Computed values

O vacancy near the interface of SiO2 on the polar faces of 4H-SiC, 1.2 Å into the amorphous SiO2 from interface 2, the C face, (000-1), of 4H-SiC against SiO2, total charge 0, reaction: among the atoms of Si-Si + H2, a step that breaks H-H and forms Si-H and Si-H; HISS (remark: one path at one site in one model; not checked against measurements); energy of the initial state with respect to the neutral site plus free H2: -0.01 eV; final-state energy on the reaction path, measured from the unreacted neutral site and isolated H2: -2.32 eV
regular Si-O bond near the interface of nitrided SiO2 on Si0.75Ge0.25(110) strained to Si, 0.0 Å into the amorphous SiO2 from interface 1, total charge 0, reaction: among the atoms of Si-O + H2, a step that breaks H-H and forms Si-H and O-H; r2SCAN+rVV10 (remark: one path at one site in one model; not checked against measurements); energy of the initial state with respect to the neutral site plus free H2: 0.38 eV; final-state energy on the reaction path, measured from the unreacted neutral site and isolated H2: 1.62 eV
an O vacancy near the interface of SiO2 on relaxed Si0.25Ge0.75(001), 1.4 Å into the amorphous SiO2 from interface 1, total charge 0, reaction: Si-Si + H2 → Si-H + H-Si; HSE06 (remark: one path at one site in one model; the reactants have a lower arrangement; not checked against measurements); energy of the initial state with respect to the neutral site plus free H2: 0.10 eV